Computed values

We ran PBEsol on RbPN2 (Fd-3m) (remark: without LO-TO splitting) and found that its highest-frequency Γ mode without LO–TO splitting is 1272 cm⁻¹.
We ran HSE06 on Ca₂BaSeO₆ (R3̄, no. 148) ((0001) biaxial strain, ε = -1%) (remark: without LO-TO splitting) and found that its highest-frequency Γ mode without LO–TO splitting is 728 cm⁻¹.
When Hf3Se4Te2 (P-3m1) is calculated with rVV10 (remark: without LO-TO splitting), the highest-frequency Γ mode without LO–TO splitting is 208 cm⁻¹.
When LiAuRb₂Se₂ (C2/m, no. 12) is calculated with PET-OMAD-S (machine-learned potential) (remark: without LO-TO splitting), the highest-frequency Γ mode without LO–TO splitting is 534 cm⁻¹.